DFT results

When a neutral vacancy on the Ga sublattice (V(Ga)) (next to 2 As and 2 P) in InGa3P2As2 (Pmm2, orthorhombic) (biaxial ε∥ = +1% on (001) ≡ {001}_tet, 32 atoms/cell, μi from the pure elements) is calculated with DFT-PBEsol, the formation energy is 3.70 eV. When TaNbTe8 (P422, tetragonal) is calculated with DFT-PBE (remark: doubtful: the cell and its end members may not have kept one structure), the energy of mixing from NbTe4 and TaTe4 in the P4/mcc structure is -1.303 meV/atom.